Ti₃Rh (Cmcm) by PET-OMat-S (machine-learned potential) => formation enthalpy -0.44 eV/atom